First-principles data

Calculations on O solute at the Σ9 (111)/(-1-15)[1-10] asymmetric tilt GB in fcc Cu (Γ = 1/1.00 atoms/nm²) with DFT (PBEsol) (remark: only its sign in r2SCAN was checked against measurements) yield a change in Griffith work of interfacial separation per solute atom (Rice-Wang, negative if embrittling), solute at the energetically preferred site on either fracture surface of -1.58 eV.